Calculated properties

With LC-ωPBE-D3(BJ)/SMD//B3LYP-D4, we obtain for the aqueous cleavage of the Si-O bond of Si(OH)2-O in the ring Si(OH)2O(Si(OH)2O)3 (a cluster model of SiO2) by HF (associative pathway, 3 additional explicit waters, etchant concentration 1 mol/L) (remark: this method missed its lab check) a G_rel of the product complex (25 °C, reference: infinitely separated reactants) of -2.9 kJ mol⁻¹.